We ran HSE06 ΔSCF on r2SCAN+rVV10 geometries on a Si atom (bonded to 4 I, and to 2 O of the surface) of intact adsorbed SiI4 on a-HfO2 (6.7 OH/nm²) (adsorbed at an areal density of 0.84/nm²) (remark: not checked against measurements; one small patch, and a learned potential made the glass; at best metastable, as a reacted form is lower) and found that its core-level Si 2p3/2 binding-energy shift (relative to Si bonded to 4 I in gaseous SiI4) is -1.70 eV.
When a Si atom (in Cl5Si2; bonded to 3 Cl and Si, and to O of the surface) of the adsorbed product of the step O-H* + Si2Cl6 → O-Si(SiCl3)Cl2* + HCl (SiCl3 = trichlorosilyl) on hydroxylated hexagonal La2O3(0001) (10.0 OH/nm²) (adsorbed at an areal density of 0.83/nm²) is calculated with PBEsol ΔSCF on r2SCAN+rVV10 geometries (remark: not checked against measurements; one of several forms of this termination; the surface is metastable, as it has a lower form; the product may have lower forms; a little less sure, as it converged slowly), the core-level Si 2p3/2 binding-energy shift (relative to Si bonded to 3 Cl and Si in gaseous Si2Cl6) is -3.11 eV.
We ran r2SCAN ΔSCF on r2SCAN+rVV10 geometries on a Si atom (in Cl3Si; bonded to 3 Cl, and to Si of the surface) of the adsorbed product of the step SiCl3* → SiCl2* + Cl* (earlier: Si2Cl6 dissociates at its bond to SiCl3; SiCl3 = trichlorosilyl) on beta-Si3N4 (0001) (clean surface) (adsorbed at an areal density of 0.67/nm²) (remark: not checked against measurements; the surface is metastable, as it has a lower form; the product may have lower forms) and found that its core-level Si 2p3/2 binding-energy shift (relative to Si bonded to 3 Cl and Si in gaseous Si2Cl6) is -1.61 eV, its initial-state part of the Si 2p3/2 shift (relative to Si bonded to 3 Cl and Si in gaseous Si2Cl6) is -0.50 eV and its final-state (screening) part of the Si 2p3/2 shift (relative to Si bonded to 3 Cl and Si in gaseous Si2Cl6) is -1.11 eV.
We ran PBEsol ΔSCF on r2SCAN+rVV10 geometries on a Si atom (in SiH2; bonded to 2 H, and to 3 Cu of the surface) of the adsorbed product of the step SiH3* → SiH2* + H* (earlier: SiH4 dissociates at its bond to H) on bare Cu(111) surface (adsorbed at an areal density of 1.14/nm²) (remark: not checked against measurements; the product may have lower forms) and found that its core-level Si 2p3/2 binding-energy shift (relative to Si bonded to 4 H in gaseous SiH4, after adding the adsorbate-free surface's work function) is -2.83 eV.